Simulation summary

RPA@r²SCAN gives TiV5Mo2 in #139 an energy of formation of 0.0 eV/atom. GAM predicts that Ga2InAs2Sb in #156 has an energy of formation of -0.1 eV/atom. MACE-MPA-0 (machine-learned potential) predicts that ordered Cd0.125Hg0.875S0.75Se0.25 in #156 has an energy of formation of -0.2 eV/atom. r²SCAN+D3(BJ) gives In2Al3AsSb4 in R3m an energy of formation of -0.3 eV/atom. r2SCAN meta-GGA gives K2HgGeSe4 in #121 an energy of formation of -0.8 eV/atom. r2SCAN meta-GGA predicts that ordered MgSe0.125Te0.875 in #42 has an energy of formation of -1.1 eV/atom. DFT (PBEsol) predicts that Mo2Ir3Au3 in #59 has an energy of formation of 0.0 eV/atom. DFT (PBEsol) gives ordered Hf0.4Zr0.4Ti0.2O2 in #160 an energy of formation of -3.4 eV/atom. r2SCAN meta-GGA gives BaPd5 in #191 an energy of formation of -0.4 eV/atom. r²SCAN+D3(BJ) gives C5H5FBrN in P21/m an energy of formation of -0.3 eV/atom. DFT (PBEsol) predicts that ordered Sn0.5Ge2.5Pb in #25 has an energy of formation of 0.2 eV/atom. DFT-LDA gives NbNi4Co in F-43m (remark: doubtful: it includes the strain energy of another functional's geometry) an energy of formation of -0.2 eV/atom. MACE-MPA-0 (machine-learned potential) gives Ba2Au4GaGe3 in #115 an energy of formation of -0.5 eV/atom. MACE-MPA-0 (machine-learned potential) predicts that Y2Ni2Si in Immm has an energy of formation of -0.6 eV/atom. LAK predicts that Mg2ZrCu in P4/mmm (remark: doubtful: it includes the strain energy of another functional's geometry) has an energy of formation of 0.0 eV/atom. rVV10 gives C28H10F8Te4 in #14 an energy of formation of -0.2 eV/atom. PET-OMAD-S (machine-learned potential) gives PbSi6CGe6 in #8 an energy of formation of 0.2 eV/atom. MACE-MPA-0 (machine-learned potential) gives MnFe2Co3 in #12 an energy of formation of 0.0 eV/atom. WC predicts that MoN in #194 (remark: doubtful: it includes the strain energy of another functional's geometry) has an energy of formation of -0.6 eV/atom. In experiments on MoN (phase not stated), the formation enthalpy is -17 kcal/mol. DFT-LDA predicts that CaGaAlSe3Te in #1 (remark: doubtful: it includes the strain energy of another functional's geometry) has an energy of formation of -0.9 eV/atom. r2SCAN meta-GGA predicts that Cd4ScAlO7 in P63/mmc has an energy of formation of -2.0 eV/atom. MACE-MPA-0 (machine-learned potential) predicts that Zr3Mn2Pd in #123 has an energy of formation of -0.3 eV/atom. SCAN+rVV10 gives RaMgSbH in #156 an energy of formation of -0.8 eV/atom. MACE-MPA-0 (machine-learned potential) gives Ga5NAs2Sb2 in #160 an energy of formation of -0.1 eV/atom. PET-OMat-S (machine-learned potential) gives V2RhPt in #123 an energy of formation of -0.5 eV/atom. vdW-DF-cx predicts that Pd2Pt6Ga in #44 (remark: doubtful: it includes the strain energy of another functional's geometry) has an energy of formation of -0.2 eV/atom. DFT (PBEsol) gives CaSn2Te3 in #164 an energy of formation of -0.7 eV/atom. rev-vdW-DF2 gives MgAl2PbO6 in #164 an energy of formation of -2.3 eV/atom. rev-vdW-DF2 predicts that HfSn2Te6 in C2/m has an energy of formation of -0.3 eV/atom. r2SCAN meta-GGA gives Ni5PtSi3 in Amm2 an energy of formation of -0.5 eV/atom. AM05 gives ScBi2Sb in #36 an energy of formation of -0.3 eV/atom. PET-OMAD-S (machine-learned potential) predicts that ordered Si0.25Ge0.75 in #160 has an energy of formation of 0.0 eV/atom.